compound  space group  case  functional  computed VBM–CBM gap [eV]  experimental value
Mo6GaGe  Pm-3  -  DFT-HSE06  0.00  -
CsPbTlCl₆  #149  under biaxial strain of +1% in the (112̄0) plane  mBEEF  2.32  -
Zr2Cu2GaAl  P-6m2  on the lattice of Zr2Pt2GaAl  DFT-HSE06  0.00  -
TlHSe  #107  -  DFT-HSE06  2.05  -
anti-ReO3 Cu₃N  -  under biaxial strain of +1.6% in the (110) plane  DFT-HSE06  0.93  unstrained Cu3N (anti-ReO3, Pm-3m): optical gap = 1.92 eV (UV-vis absorption)
Cu₃Se₂  #155  -  HSE03  0.00  -
Mg₂AsN₃  #36  -  DFT-r2SCAN  3.26  -
W₅NbAl₂  #115  -  r2SCAN+SOC  0.00  -
ZnPbSn2P3Sb  P1  +1% biaxial strain in the (100) plane, other dimensions held  DFT-r2SCAN  0.16  -
CrB-type YSi  -  uniaxial strain ε = -0.8% along [100]  OFR2  0.00  unstrained YSi (Cmcm): band gap = 0 eV (metallic, no gap)
TiNb₂N₃  #194  -  vdW-DF3-opt2  0.00  -
Nb₇Mo  #139  -  DFT-HSE06  0.00  -